DFT results

With DFT-r2SCAN, we obtain for the Sc3As2 (101) surface [Pnma] (Sc-terminated, with Sc and ScAs2 beneath) a vacuum work function of 3.1 eV.
With DFT-r2SCAN, we obtain for the Hf2ZrAl (001) surface [P4/mmm] (terminated by 2 Hf, with ZrAl beneath) a vacuum work function of 4.2 eV.
Calculations on the MgZr3N4 (001) surface [I4/mmm] (Zr2N2-terminated, with MgZrN2 beneath) with DFT-r2SCAN yield a vacuum work function of 2.0 eV.
With DFT-r2SCAN, we obtain for the L12 Pt3Ag (110) surface [Pm-3m] (terminated by a half-occupied layer of Pt, with PtAg beneath) a vacuum work function of 5.1 eV.
Calculations on the (11-20) surface of ZrMoP [P-62m] (ending in 2 Mo over 3 P) with DFT-r2SCAN yield a vacuum work function of 3.7 eV.
With DFT-r2SCAN, we obtain for the YFe4Al8 (101) surface [I4/mmm] (Al-terminated, with Al and Fe2Al2 beneath) a vacuum work function of 4.2 eV.
With DFT-r2SCAN, we obtain for the Ba4Sc3O10 (103) surface [I4/mmm] (O-terminated, with O, ScO and Ba beneath) a vacuum work function of 5.1 eV.
With DFT-r2SCAN, we obtain for the γ′-Fe4N (110) surface [Pm-3m] (terminated by a half-occupied layer of Fe, with Fe2N beneath) a vacuum work function of 4.3 eV.